Calculated properties

We ran ωB97X-D3(BJ) on the gas-phase reaction of CuI with SiH2Cl2 giving the oxidative-addition product Cu(SiH2Cl)ClI (remark: a species has a lower, rearranged form; a species is a high-lying triplet, not what would really form) and found that its reaction entropy at 298 K and 1 bar is -120.7 J/(mol K) and its zero-point contribution to the reaction enthalpy is -2.8 kJ/mol.
We ran ωB97X-D3(BJ) on gaseous Nb(SiH2Cl)Cl4 and found that its dipole moment is 2.06 D.